First-principles data

compound, system, method, remark, "removal energy of the most easily removed site found, with surface species providing any ligands [eV]"
F-exchanged Si(111):Cl (one Cl per top Si atom) with 2.6 Cl per nm² converted to F, "removal of one surface atom as SiF2(g), 1.15 nm^2 surface supercell", HSE06//r2SCAN+rVV10, not checked against measurements; an upper bound, 5.40